Compound  System  Functional  Remark  Lower limit of log10 of the uptake rate on Cl-terminated SiGe over that on SiO2 (400 °C)  Lower limit of log10 of the uptake rate on Cl-terminated SiGe over that on SiO2 (500 °C)  Upper limit of log10 of the uptake rate on Cl-terminated SiGe over that on SiO2 (400 °C)  Upper limit of log10 of the uptake rate on Cl-terminated SiGe over that on SiO2 (500 °C)
Si₀.₅Ge₀.₅(100)-(2×1):Cl with one Cl bonded to each dimer atom versus amorphous SiO₂ with 4.1 OH per square nanometre  initial uptake of (tert-butyl)phosphine with no inhibitor, gas-phase precursor at a pressure of 10 Pa  transition-state theory on optB88-vdW//r2SCAN+rVV10 (no better than guessing on published processes)  r2SCAN+rVV10 missed its lab check on sticking probabilities; first steps on ideal surfaces, not a film's selectivity; one patch of a glass that a learned potential made; the limits are for a further step that takes 1 s or no time; the slab has a lower form; this approach missed its lab check on selectivity; uptake on Cl-terminated SiGe may be too low; uptake on SiO2 may be too low  10.2  9.1  11.4  10.1